First-principles data

Formula, Space group, Theory, Lowest q = 0 optical phonon frequency ν_opt (minus sign if imaginary) [1/cm]
tetragonal Al2WTi2, "P4/mbm, no. 127", PET-MAD-S 1.6 (machine-learned potential), 63.42
tetragonal BiTi2Sc2Sb, "I4mm, no. 107", SevenNet-0 (machine-learned potential), 58.18
Co2Al2Si, P-3m1, GGA-PBEsol, 229.4
rhombohedral SnCuNa2Cl6, "R3, no. 146", PET-OMat-S (machine-learned potential), 66.76